First-principles data

compound; space group; system; functional; result
cubic V4GaS8(001) surface; -; 4.8 Å slab; GGA-PBEsol; "mean nearest-neighbour distance 2.277 Å; film thickness measured between the outermost atomic centers 2.798 Å; minimum interatomic distance 2.244 Å"
KO3Cl phase II; R3m; (11-20) surface, 8.6 Å film; r²SCAN; "mean nearest-neighbour distance 1.751 Å; film thickness measured between the outermost atomic centers 7.492 Å; minimum interatomic distance 1.489 Å"
S6 Sn2 Zr1; -; atomically thin sheet; GGA-PBE; "mean nearest-neighbour distance 2.595 Å; out-of-plane distance between the outermost atoms 2.938 Å; unit-cell parameter a 6.428 Å; average bond length from Sn to its 6 closest atoms 2.593 Å"
wurtzite MgO(10-10) surface; -; 8.6 Å slab; GGA-PBEsol; "mean nearest-neighbour distance 1.921 Å; film thickness measured between the outermost atomic centers 6.531 Å; minimum interatomic distance 1.886 Å"
Co3 Ir1 Ni2(10-10) surface; P-3m1; 6.6 Å slab; GGA-PBEsol; "mean nearest-neighbour distance 2.401 Å; film thickness measured between the outermost atomic centers 5.484 Å; minimum interatomic distance 2.363 Å"
Ir1 Ru1(11-20) surface; P-6m2; 5.5 Å slab; GGA-PBE; "mean nearest-neighbour distance 2.575 Å; film thickness measured between the outermost atomic centers 3.869 Å; minimum interatomic distance 2.563 Å"
Nd1 Rh2 Si2(100) surface; I4/mmm; 4.1 Å slab; GGA-PBEsol; "mean nearest-neighbour distance 2.450 Å; film thickness measured between the outermost atomic centers 2.181 Å; minimum interatomic distance 2.325 Å"
Ge1 Si1 W1; -; thin film exposing the (100) face, thickness ≈ 8 Å, Pt substituted for the outermost Ge; GGA-PBEsol; "mean nearest-neighbour distance 2.582 Å; out-of-plane distance between the outermost atoms 6.601 Å; substituent–host NN distance in the slab 2.601 Å"
CoAuPb4; I422; (100) surface, 13.8 Å film; DFT-LDA; "mean nearest-neighbour distance 2.689 Å; film thickness measured between the outermost atomic centers 12.64 Å; minimum interatomic distance 2.602 Å"
Pb4 Sn1 Te5(11-20) surface; R-3m; 6.8 Å slab; r²SCAN; "mean nearest-neighbour distance 3.081 Å; film thickness measured between the outermost atomic centers 4.532 Å; minimum interatomic distance 3.002 Å"
Ge3 Se2 Sn2 Te3(010) surface; Cm; 8.3 Å slab; GGA-PBEsol; "mean nearest-neighbour distance 2.706 Å; film thickness measured between the outermost atomic centers 6.735 Å; minimum interatomic distance 2.508 Å"
β-Y2Si2O7; C2/m; (110) surface, 5.4 Å film; GGA-PBE; "mean nearest-neighbour distance 1.743 Å; film thickness measured between the outermost atomic centers 4.144 Å; minimum interatomic distance 1.628 Å"
Al1 P1; -; thin film exposing the (110) face, thickness ≈ 10 Å, N substituted for the outermost P; GGA-PBEsol; "mean nearest-neighbour distance 2.111 Å; out-of-plane distance between the outermost atoms 6.539 Å; substituent–host NN distance in the slab 1.871 Å"
Mo1 S1 Se1; Cm; atomically thin sheet, thickness 1 layer; PBE+D3(BJ); "mean nearest-neighbour distance 2.442 Å; out-of-plane distance between the outermost atoms 3.385 Å; unit-cell parameter a 3.217 Å; b lattice parameter 5.565 Å"
gallite (CuGaS2); -; (110) surface plane, 3.8 Å slab; GGA-PBE; "mean nearest-neighbour distance 2.247 Å; film thickness measured between the outermost atomic centers 2.660 Å; minimum interatomic distance 2.229 Å"
LiBeIrCu; F-43m; (110) surface, 3.9 Å film; GGA-PBEsol; "mean nearest-neighbour distance 2.369 Å; film thickness measured between the outermost atomic centers 3.589 Å; minimum interatomic distance 2.252 Å"